formula	space group	case	experiment	functional	remark	result
La-Ni-Cu compound La2Ni15Cu2	R-3m, #166	-	-	DFT (r2SCAN)	-	net spin moment 0.36 μB per atom
Ti6Sc30N36Cl	P1, #1	NM calculation	-	DFT (r2SCAN)	-	average volume per atom 11.2 Å³/atom
Cd2GeS4	I-42m	-	-	DFT (r2SCAN)	-	G 14 GPa; Young's modulus E 37 GPa
zinc-blende ZnS	F-43m	(110) surface	-	the study of adsorption in HSE06 (starting from r²SCAN's structures)	-	CO adsorption energy (HSE06) -0.25 eV
Mn2Na2Si2O7	P21/c, #14	(100) face	-	r²SCAN+U	-	Ead of H2O on a metal(loid) cation -1.05 eV; Ead of NH3 on a metal(loid) cation -0.98 eV; adsorption energy difference (H2O minus NH3) at a metal or metalloid cation site -0.06 eV
Sc-Rh-Al compound ScRhAl5	P4/mmm, #123	F interstitial (F_i)	-	MS2	-	binding energy of a single interstitial F atom 2.36 eV; volume change on inserting one F atom 9.0 Å³; change in total magnetization of the cell upon insertion of one F atom 0.00 Bohr magnetons
YFe2B2 (yttrium iron boride)	I4/mmm, #139	(104) face	-	DFT (r2SCAN)	-	surface energy per unit area 2.16 J/m²
In5As3S3	Pmm2, #25	(110) face	-	DFT (r2SCAN)	on (110), C next to In, H to In and S	r2SCAN activation energy for CH4 dissociation from the gas phase 1.541 eV; activation barrier Ea for CH4(ads) dissociation calculated with the r2SCAN functional 1.69 eV; transition-state (TS) energy for CH4 splitting at the r2SCAN level 1.54 eV
LaSiTe3	R-3	-	-	DFT (r2SCAN)	-	net spin moment 0.00 μB per atom
CdTl2SiTe4	I-42m, #121	-	density 7.075 g/cm³ (tetragonal, X-ray density)	r²SCAN+rVV10	-	crystal density 6.99 g/cm3; E_compound − E_competing phases -20 meV/atom; cohesive energy 2.96 eV atom⁻¹
Ba2TiO4 (barium titanium oxide)	P21/c, #14	-	density 5.3 g/cm³ (pycnometric)	DFT (r2SCAN)	-	crystal density 5.16 g/cm3; E_compound − E_competing phases -21 meV/atom; cohesive energy 6.16 eV atom⁻¹
Li-Pr-Ir compound LiPr2Ir2	Immm, #71	-	-	DFT (PBEsol)	-	crystal density 10.66 g/cm3; E_compound − E_competing phases 8 meV/atom; total DOS at the Fermi energy 0.54 per eV per atom
W-Cr compound W3Cr5	Amm2, #38	-	-	DFT (PBEsol)	-	net spin moment 0.00 μB per atom
La15BiMo8O48	Cm	-	-	hybrid DFT (HSE06)	-	calculated band gap with SOC 4.62 eV; crystal density 5.48 g/cm3; E_compound − E_competing phases 61 meV/atom
In15Cd8RuGe8As32	I-4, #82	-	-	r²SCAN+rVV10	-	average volume per atom 26.3 Å³/atom
Mg-Hf-Pt compound MgHf3Pt2	Pmc21, #26	-	-	DFT (r2SCAN)	-	ΔHf -0.82 eV atom⁻¹
TlAg2GaTe4 (thallium silver gallium telluride)	I-4, #82	(112) face	-	r²SCAN+rVV10	may be polar	surface energy per unit area 0.43 J/m²
Na2GdCl5 (sodium gadolinium chloride)	Pnma, #62	(001) face	-	DFT (r2SCAN)	-	surface energy per unit area 0.20 J/m²
BiKP2S6	P21, #4	-	-	DFT (r2SCAN)	-	compression modulus 16 GPa
Cu3VS4	P-43m	Ni on Cu's site	-	r²SCAN, against HSE06's band edges	-	EC − ED 1.62 eV; acceptor level position above Ev 1.25 eV; ionisation energy of the defect's deepest level with respect to the closer band edge 0.79 eV; acceptor PL peak energy 1.19 eV; classical barrier for nonradiative carrier capture 5.68 eV
AgZn2AlTe4 (silver zinc aluminum telluride)	I-42m, #121	-	-	DFT (r2SCAN)	-	crystal density 5.43 g/cm3; E_compound − E_competing phases 5 meV/atom; cohesive energy 2.81 eV atom⁻¹
Sc2TiO5 (scandium titanium oxide)	Cmcm, #63	ion: H, by: interstitial, directions: 1	-	r²SCAN (on a learned potential's structures, which DFT didn't relax again where its forces were small, with any size correction from that potential's own relaxations)	-	hydrogen interstitial migration energy along the most favorable pathway 0.497 eV
Rb2LiYI6 (rubidium lithium yttrium iodide)	Fm-3m, #225	(100) face	-	DFT (r2SCAN)	perhaps lowered by a distortion	surface energy per unit area 0.13 J/m²
B2 AlPd	-	-	density 7.812 g/cm³ (cubic, phase stable above 1128 K, X-ray)	DFT (r2SCAN)	-	crystal density 7.80 g/cm3; cohesive energy 4.74 eV atom⁻¹; total DOS at the Fermi energy 0.297 per eV per atom
Sc-Fe-Ga compound Sc4FeGa12	Im-3m, #229	-	-	DFT (r2SCAN)	-	largest atomic magnetic moment 2.02 Bohr magnetons; μ_0M_s 0.07 T; magnitude of the spin polarization at the Fermi level 38 %; magnetic energy difference ΔE = E_other − EFM (lowest-energy other order) 29 meV per magnetic atom
Ni5Ge3 (nickel germanide)	C2/c, #15	-	-	DFT (r2SCAN)	-	G 65 GPa; Young's modulus E 173 GPa
1T-ZrSe2	P-3m1	-	-	r²SCAN+D4	-	energy per unit area required to peel a layer from the bulk 14.3 meV/Å²; isolated-layer ionization energy IE (work function if metallic) 5.981 eV; net magnetic moment per unit area of a freestanding monolayer 0 μB per nm²; calculated offset of the lowest direct gap above the band gap Eg in a free-standing single layer 0.59 eV; calculated bandgap difference ΔEg (isolated layer minus bulk crystal) 0.15 eV
K2TeO3	P-3, #147	-	-	hybrid DFT (HSE06)	-	calculated minimum vertical gap between the valence and conduction bands 5.04 eV; calculated band gap with SOC 4.83 eV; crystal density 3.40 g/cm3; E_compound − E_competing phases -107 meV/atom
Pb6(BAs4O16)(AsO4)	P-4	neutral O vacancy, O-rich	-	DFT (r2SCAN)	-	formation energy E_f 2.07 eV
Ta2VO6 (tantalum vanadium oxide)	P42/mnm, #136	-	-	DFT (r2SCAN)	-	crystal density 8.15 g/cm3; E_compound − E_competing phases -46 meV/atom; cohesive energy 7.15 eV atom⁻¹
bixbyite Dy2O3	-	-	bulk modulus 150 GPa (293 K)	DFT (r2SCAN)	-	compression modulus 156 GPa
VZnAl2	P4/mmm	(111) surface	-	DFT (r2SCAN)	-	work function φ 4.55 eV